Simulation summary

We ran vdW-DF-cx on Sr$_2$IrO$_3$ (Immm, No. 71) and found that its formation energy is -2.29 eV/atom.

We ran HSE03 on NpSi$_2$ (C2/c, No. 15) and found that its density of states within about 0.4 eV of the Fermi level is 0.502 states/eV per atom and its largest spin moment on one atom is 3.554 μB.

We ran DFT (r2SCAN) on Bi$_2$SeO$_6$ (110) (Ccce, No. 68) (8.0 Å film) and found that its electron affinity is 3.73 eV.

We ran HISS on AgP$_3$O$_8$ (110) (C2/m, No. 12) (12.3 Å film) (remark: doubtful: it includes the strain energy of another functional's geometry) and found that its surface energy is 1.49 J/m2.